Simulation summary

gas-phase dissociation Te(OH)(OtBu) → Te(OH) + OtBu by ωB97M-V//ωB97X-D3(BJ) (remark: not checked against measurements) => bond dissociation energy at 0 K 2.41 eV
O-O bond scission in adsorbed O₂ to give 2 O* on Rh(211) precovered by 7.5 O nm⁻², 1.07 nm² cell by harmonic transition-state theory on optB88-vdW//rev-vdW-DF2 (remark: the same calculation in rev-vdW-DF2 missed its lab check on clean surfaces' barriers; the layer rearranges into a higher form than its reference, and a lower one may exist; any barrier to entering the layer is left out; no saddle, as the path falls straight to the products) => log10 of the reaction probability per collision from the gas (300 °C, if the layer doesn't block it) 0.0
wurtzite AlN [P63mc], Pd on Al's site, charge -2, spin 1/2, about Cs symmetry, nucleus: Al with 4 N at 1.82 to 1.92 Å, 3.09 Å from the atom with the most spin by HSE06 (remark: the isotropic part lacks core polarization) => principal ²⁷Al hyperfine value (smallest in size) -4.13 MHz, principal ²⁷Al hyperfine value (middle in size) -5.32 MHz, principal ²⁷Al hyperfine value (largest in size) -6.11 MHz
bare Co(0001), C atom (bonded to 3 H and C; one of 3 alike) of intact adsorbed tBuCOOH, coverage 1.19 per nm² by RPBE ΔSCF on r²SCAN+rVV10 geometries (remark: its lab check passed, but had no case like this; the hole is probably overscreened in this small cell; a charge-transfer final state, so the main line may lie higher) => core-level C 1s binding energy (from the Fermi level, calibrated to one measured line) 285.88 eV